DFT results

* Ni3Bi2S2 (space group C2/m): r2SCAN meta-GGA bulk modulus 67 GPa
* Sr4Zr4O11 (space group Pm, no. 6), gallium interstitial (Ga_i): r2SCAN meta-GGA binding energy of an extra gallium atom to the host lattice -3.35 eV, lattice volume expansion due to a single gallium interstitial 12.5 Å3, net spin moment change of the simulation cell after inserting one gallium atom 1 μ_B
* scheelite-type CaSeO4: HSE06 hybrid DFT average volume per atom 12.5 Å3/atom
* rhombohedral LaOF (0001) surface (space group R-3m, no. 166): r2SCAN+rVV10 valence band maximum below the vacuum level 6.02 eV
* Ba2YGaTe5 (0 1 0) surface (space group Cmc2_1, no. 36): r2SCAN meta-GGA surface energy per unit area 0.33 J m-2
* MgZrBi (space group P4/nmm): r2SCAN meta-GGA elongation ratio of the Wulff shape 1, degree of flatness of the equilibrium particle shape 2.076, fractional area of the dominant set of symmetry-equivalent faces on the Wulff polyhedron 49 %, mean specific surface energy of the Wulff polyhedron 0.78 J m-2, formation energy ΔEf for a 5 nm crystallite -0.270 eV per atom, sphericity (Wulff construction) 0.83
* Hf2RuOs (1 1 0) surface (space group Fm-3m, no. 225): r2SCAN+rVV10 surface energy per unit area 3.01 J m-2
* PrRhIn2 (1 7 0) surface (space group Cmcm, no. 63): r2SCAN meta-GGA surface energy per unit area 0.98 J m-2